First-principles data

Crystal & System & Functional & Remark & Result \\
\hline
non-crystalline In–Ga–Zn oxide with [In]:[Ga]:[Zn] = 3:1:1 & In atom (bonded to 6 O at 2.08 to 2.52 Å), no defects, quench #8 & HSE06 on r2SCAN geometries & such values missed their lab check, which had only other elements; a learned potential made the glass & quadrupole coupling C_Q of ¹¹⁵In 216 MHz \\
amorphous In-Ga oxide (In:Ga = 1:1) & In atom (bonded to 6 O; to 5 O without the defect; 2.67 Å from the defect) at interstitial H (charge +1; as a hydroxyl; nearest metals In at 2.7 Å, In at 2.7 Å, In at 2.8 Å, Ga at 3.0 Å and Ga at 3.4 Å) & LAK on r2SCAN geometries & such values missed their lab check, which had only other elements; a learned potential made the glass & quadrupole coupling C_Q of ¹¹⁵In -273 MHz \\
a-InGaO (In:Ga = 1:2) & In atom (bonded to 6 O; 3.35 Å from the defect) at interstitial H (charge -1; as H on metal; nearest metals Ga at 1.7 Å, Ga at 1.9 Å, In at 3.3 Å, Ga at 3.4 Å and Ga at 3.4 Å) & HSE06 on r2SCAN geometries & such values missed their lab check, which had only other elements; a learned potential made the glass; usually not the lowest form at this charge; the sign means little, as η is near 1 & quadrupole coupling C_Q of ¹¹⁵In -218 MHz \\
amorphous In-Zn oxide (In:Zn = 1:3) & In atom (bonded to 6 O at 2.14 to 2.32 Å), defect-free, quenched sample 7 & r²SCAN & such values missed their lab check, which had only other elements; a learned potential made the glass & quadrupole coupling C_Q of ¹¹⁵In 86 MHz; field-gradient asymmetry η 0.46 \\
a-InGaO (In:Ga = 3:1) & In atom (bonded to 6 O; 3.43 Å from the defect) at interstitial H (charge +1; as a hydroxyl; nearest metals Ga at 2.4 Å, In at 2.6 Å, In at 2.7 Å, In at 2.8 Å and In at 3.1 Å) & LAK on r2SCAN geometries & such values missed their lab check, which had only other elements; a learned potential made the glass & quadrupole coupling C_Q of ¹¹⁵In 162 MHz \\
a-InGaO (In:Ga = 1:5) & In atom (bonded to 6 O; to 5 O without the defect; 2.78 Å from the defect) at interstitial H (charge +1; as a hydroxyl; nearest metals Ga at 2.5 Å, Ga at 2.6 Å, In at 2.8 Å, Ga at 2.8 Å and Ga at 2.8 Å) & r²SCAN & such values missed their lab check, which had only other elements; a learned potential made the glass; includes a lasting rearrangement of the glass & quadrupole coupling C_Q of ¹¹⁵In -104 MHz; field-gradient asymmetry η 0.56 \\
a-InZnO (In:Zn = 5:1) & In atom (bonded to 5 O; to 6 O without the defect; 2.39 Å from the defect) at an O vacancy with one H 3.4 Å away (charge -1; as H on metal; the missing O was bonded to 3 In and 1 Zn; the metals nearest to the vacant site are In at 1.7 Å, In at 2.0 Å, In at 2.4 Å, In at 2.5 Å and Zn at 3.7 Å) & r²SCAN & such values missed their lab check, which had only other elements; a learned potential made the glass; the structure isn't a minimum in HSE06; it may ionize in a larger cell; metals trap two of the electrons, and in HSE06 such forms are almost never as stable as charge +1 & quadrupole coupling C_Q of ¹¹⁵In 314 MHz; field-gradient asymmetry η 0.73 \\
non-crystalline In–Ga–Zn oxide with [In]:[Ga]:[Zn] = 2:3:1 & In atom (bonded to 6 O at 2.14 to 2.56 Å), no defects, quench #5 & HSE06 on r2SCAN geometries & such values missed their lab check, which had only other elements; a learned potential made the glass & quadrupole coupling C_Q of ¹¹⁵In 277 MHz \\
non-crystalline In–Ga–Zn oxide with [In]:[Ga]:[Zn] = 1:2:1 & In atom (bonded to 4 O; to 5 O without the defect; 2.09 Å from the defect) at an O vacancy (charge +2; the missing O was bonded to 1 In, 1 Ga and 1 Zn; nearest metals In at 2.1 Å, Zn at 2.3 Å, Ga at 2.6 Å, Ga at 3.7 Å and Ga at 3.9 Å) & LAK on r2SCAN geometries & such values missed their lab check, which had only other elements; a learned potential made the glass; the sign means little, as η is near 1 & quadrupole coupling C_Q of ¹¹⁵In -330 MHz \\
a-InGaO (In:Ga = 2:1) & In atom (bonded to 6 O; 3.72 Å from the defect) at an O vacancy (charge +2; the missing O was bonded to 3 In and 1 Ga; nearest metals In at 2.4 Å, Ga at 2.5 Å, In at 2.5 Å, In at 2.6 Å and Ga at 3.3 Å) & LAK on r2SCAN geometries & such values missed their lab check, which had only other elements; a learned potential made the glass; includes a lasting rearrangement of the glass & quadrupole coupling C_Q of ¹¹⁵In 262 MHz \\
amorphous In-Ga-Zn oxide (In:Ga:Zn = 1:1:2) & In atom (bonded to 6 O; 3.15 Å from the defect) at an O vacancy holding two H (charge 0; as two H on metals; the missing O was bonded to 1 Ga and 2 Zn; nearest metals Ga at 1.9 Å, Zn at 1.9 Å, Zn at 2.1 Å, Zn at 3.1 Å and Ga at 3.3 Å) & r²SCAN & such values missed their lab check, which had only other elements; a learned potential made the glass; the sign means little, as η is near 1 & quadrupole coupling C_Q of ¹¹⁵In 136 MHz; field-gradient asymmetry η 0.94 \\
amorphous-phase InGaZnO$_{4}$ & In atom (bonded to 5 O; 3.97 Å from the defect) at an O vacancy (charge +2; the missing O was bonded to 1 In and 2 Zn; nearest metals Zn at 2.0 Å, In at 2.2 Å, Zn at 2.4 Å, Ga at 2.7 Å and Ga at 2.7 Å) & r²SCAN & such values missed their lab check, which had only other elements; a learned potential made the glass & quadrupole coupling C_Q of ¹¹⁵In 217 MHz; field-gradient asymmetry η 0.51 \\
amorphous-phase In$_{2}$O$_{3}$ & In atom (bonded to 5 O at 2.05 to 2.17 Å), no defects, quench #6 & r²SCAN & such values missed their lab check, which had only other elements; a learned potential made the glass & quadrupole coupling C_Q of ¹¹⁵In -215 MHz; field-gradient asymmetry η 0.44 \\
a-InZnO (In:Zn = 2:1) & In atom (bonded to 5 O; 2.88 Å from the defect) at an O vacancy holding two H (charge +2; as one H on metal and a hydroxyl; the missing O was bonded to 2 In and 2 Zn; nearest metals Zn at 2.2 Å, In at 2.2 Å, Zn at 2.3 Å, In at 2.6 Å and In at 2.9 Å) & HSE06 on r2SCAN geometries & such values missed their lab check, which had only other elements; a learned potential made the glass; includes a lasting rearrangement of the glass & quadrupole coupling C_Q of ¹¹⁵In -316 MHz \\
non-crystalline In–Ga–Zn oxide with [In]:[Ga]:[Zn] = 4:1:1 & In atom (bonded to 6 O; 3.40 Å from the defect) at an O vacancy with one H 4.2 Å away (charge -1; as H on metal; the missing O was bonded to 1 In and 2 Ga; the metals nearest to the vacant site are Zn at 1.7 Å, In at 1.8 Å, In at 2.3 Å, In at 2.4 Å and Ga at 3.5 Å) & HSE06 on r2SCAN geometries & such values missed their lab check, which had only other elements; a learned potential made the glass; metals trap two of the electrons, and in HSE06 such forms are almost never as stable as charge +1; the sign means little, as η is near 1 & quadrupole coupling C_Q of ¹¹⁵In 122 MHz \\
non-crystalline In–Ga–Zn oxide with [In]:[Ga]:[Zn] = 5:1:3 & In atom (bonded to 5 O; 2.58 Å from the defect) at interstitial H (charge -1; as a hydroxyl; nearest metals Zn at 2.3 Å, In at 2.6 Å, Ga at 2.8 Å, In at 2.9 Å and Zn at 3.0 Å) & r²SCAN & such values missed their lab check, which had only other elements; a learned potential made the glass; it may ionize in a larger cell; metals trap two of the electrons, and in HSE06 such forms are almost never as stable as charge +1 & quadrupole coupling C_Q of ¹¹⁵In -192 MHz; field-gradient asymmetry η 0.55 \\
non-crystalline In–Ga–Zn oxide with [In]:[Ga]:[Zn] = 5:1:6 & In atom (bonded to 6 O; 3.68 Å from the defect) at an O vacancy holding one H (charge -1; as H on metal; the missing O was bonded to 2 In and 1 Ga; nearest metals Ga at 1.6 Å, In at 1.7 Å, In at 2.4 Å, Zn at 3.3 Å and Zn at 3.7 Å) & LAK on r2SCAN geometries & such values missed their lab check, which had only other elements; a learned potential made the glass; it may ionize in a larger cell; metals trap two of the electrons, and in HSE06 such forms are almost never as stable as charge +1 & quadrupole coupling C_Q of ¹¹⁵In -204 MHz \\
amorphous In-Ga-Zn oxide (In:Ga:Zn = 2:1:3) & In atom (bonded to 5 O; 2.60 Å from the defect) at two interstitial H from a split H2 (charge 0; as one H on metal and a hydroxyl; the metals nearest to either H are Zn at 1.7 Å, Zn at 1.8 Å, Zn at 2.2 Å, In at 2.6 Å and In at 2.8 Å) & r²SCAN & such values missed their lab check, which had only other elements; a learned potential made the glass; the sign means little, as η is near 1 & quadrupole coupling C_Q of ¹¹⁵In -195 MHz; field-gradient asymmetry η 0.92 \\
a-InZnO (In:Zn = 1:1) & In atom (bonded to 5 O at 2.10 to 2.22 Å) (the lower in coupling of 2 such), no defects, quench #7 & r²SCAN & such values missed their lab check, which had only other elements; a learned potential made the glass; the sign means little, as η is near 1 & quadrupole coupling C_Q of ¹¹⁵In 183 MHz; field-gradient asymmetry η 0.90 \\
amorphous In-Ga-Zn oxide (In:Ga:Zn = 3:2:1) & In atom (bonded to 5 O; to 6 O without the defect; 3.65 Å from the defect) at interstitial H (charge -1; as H on metal; nearest metals Ga at 1.7 Å, Ga at 1.9 Å, Ga at 2.8 Å, Ga at 2.9 Å and In at 3.3 Å) & HSE06 on r2SCAN geometries & such values missed their lab check, which had only other elements; a learned potential made the glass; usually not the lowest form at this charge & quadrupole coupling C_Q of ¹¹⁵In 216 MHz \\
non-crystalline In–Ga–Zn oxide with [In]:[Ga]:[Zn] = 2:1:2 & In atom (bonded to 5 O; 2.54 Å from the defect) at interstitial H (charge -1; as a hydroxyl; nearest metals Zn at 2.4 Å, In at 2.5 Å, Zn at 2.6 Å, Zn at 3.0 Å and In at 3.0 Å) & HSE06 on r2SCAN geometries & such values missed their lab check, which had only other elements; a learned potential made the glass; it may ionize in a larger cell; metals trap two of the electrons, and in HSE06 such forms are almost never as stable as charge +1; includes a lasting rearrangement of the glass & quadrupole coupling C_Q of ¹¹⁵In 200 MHz \\
amorphous In-Ga-Zn oxide (In:Ga:Zn = 10:1:1) & In atom (bonded to 5 O at 2.05 to 2.24 Å), defect-free, quenched sample 6 & HSE06 on r2SCAN geometries & such values missed their lab check, which had only other elements; a learned potential made the glass & quadrupole coupling C_Q of ¹¹⁵In -141 MHz \\
non-crystalline In–Ga–Zn oxide with [In]:[Ga]:[Zn] = 2:1:1 & In atom (bonded to 6 O; 3.93 Å from the defect) at an O vacancy (charge +2; the missing O was bonded to 2 In and 1 Ga; nearest metals In at 2.0 Å, In at 2.3 Å, Ga at 2.5 Å, In at 3.1 Å and In at 3.4 Å) & HSE06 on r2SCAN geometries & such values missed their lab check, which had only other elements; a learned potential made the glass; includes a lasting rearrangement of the glass & quadrupole coupling C_Q of ¹¹⁵In -166 MHz \\
a-InZnO (In:Zn = 1:5) & In atom (bonded to 6 O; 2.68 Å from the defect) at an O vacancy holding two H (charge +2; as one H on metal and a hydroxyl; the missing O was bonded to 2 In and 2 Zn; nearest metals Zn at 1.8 Å, In at 2.4 Å, In at 2.4 Å, Zn at 2.8 Å and Zn at 3.6 Å) & HSE06 on r2SCAN geometries & such values missed their lab check, which had only other elements; a learned potential made the glass; the sign means little, as η is near 1 & quadrupole coupling C_Q of ¹¹⁵In -197 MHz \\